An ordered monolayer of the phosphonic acid C12H27O3P (R-PO(OH)2 → RPO3H* + ½ H2, R = dodecyl) on pristine Cu(100) was studied in optB88-vdW on rev-vdW-DF2 geometries (remark: not checked against measurements; a small difference, which magnifies errors; at one density or more, a proton has passed between the heads, so the equation gives their average form), where its energy change per molecule added on taking the packing density from 4.51 to 5.26 per nm² (negative if energy is released) equals -3.0 eV.
Within r2SCAN+rVV10, an inhibitor layer of ethanol (bound by EtOH + OH* → C2H5O* + H2O) on amorphous SiO2 with 4.1 OH/nm² (1.45 nm² of surface per supercell) (remark: this method missed its lab check on layers' densities and losses; one patch of a glass that a learned potential made; the slab has a lower form; this layer may not form) is found to have a reaction energy per added molecule from 0 to 0.7 per nm² of -0.20 eV, a reaction energy per added molecule from 0.7 to 1.4 per nm² of -0.17 eV, a reaction energy per added molecule from 1.4 to 2.1 per nm² of -0.09 eV, a reaction energy per added molecule from 2.1 to 2.8 per nm² of -0.07 eV, a reaction energy per added molecule from 2.8 to 3.4 per nm² of 0.02 eV and a reaction energy per added molecule from 3.4 to 4.1 per nm² of 0.39 eV.
Within BEEF-vdW on rev-vdW-DF2 geometries, an ordered monolayer of the thiol C10H5F17S (R-SH → RS* + H*, R = 1H,1H,2H,2H-perfluorodecyl, H* on a surface anion) on bare monoclinic HfO2(001) (remark: not checked against measurements; a small difference, which magnifies errors) is found to have an energy change per molecule added on taking the packing density from 1.90 to 2.53 per nm² (negative if energy is released) of -1.9 eV and an energy change per molecule added on taking the packing density from 2.53 to 3.79 per nm² (negative if energy is released) of -1.5 eV.
An ordered monolayer of the phosphonic acid C8H19O3P (R-PO(OH)2 → RPO3* + H2, R = octyl) on bare W(110) was studied in rev-vdW-DF2 (remark: not checked against measurements; a small difference, which magnifies errors), where its energy change per molecule added on taking the packing density from 3.54 to 4.04 per nm² (negative if energy is released) equals -4.2 eV and its energy change per molecule added on taking the packing density from 4.04 to 4.72 per nm² (negative if energy is released) equals -4.4 eV.
An inhibitor layer of ethanol (bound by EtOH + OH* → C2H5O* + H2O) on amorphous Al2O3 with 7.2 OH/nm² (1.11 nm² of surface per supercell) was studied in ωB97M-V//r2SCAN+rVV10 (remark: r2SCAN+rVV10 missed its lab check on layers' densities and losses; one patch of a glass that a learned potential made; the slab has a lower form), where its reaction energy per added molecule from 5.4 to 6.3 per nm² equals 0.28 eV.